- RbAuThSe3 (space group Cmcm): r²SCAN+rVV10 hole effective mass along a 0.35 m0, mh* along c 1.4 m0, mh* along b 34 m0
- CaReO4I (space group C2/m): r²SCAN+rVV10 mh* along b 3.5 m0, hole effective mass along a 8.6 m0
- YBiOS2 (space group P4/nmm): r²SCAN+rVV10 mh* (ab plane) 0.11 m0, mh* along c 26 m0
- BiMgVO5 (space group P21/c): DFT-r2SCAN m* of holes at 3° from the c-axis 3.0 m0, mh* along b 3.8 m0, hole mass 3° off the bc-plane normal 15 m0
- Cm3NbO7 (space group Cmcm): DFT-r2SCAN hole effective mass along a 18 m0, mh* along b 20 m0, mh* along c 41 m0
- RbLiUBr5 (space group C2/c): r²SCAN+U mh* along c 8.5 m0
- KAgGaF6 (space group C2): DFT-r2SCAN hole effective mass mh* at 5° from [100] 4.2 m0, mh* along b 25 m0
- C10H10N2S6 (space group P-1): r²SCAN+rVV10 hole effective mass mh* at 8° from [100] 1.3 m0, effective mass of holes in a direction inclined at 9° to [1−11] 3.6 m0, effective mass of holes in a direction inclined at 26° to [011] 7.4 m0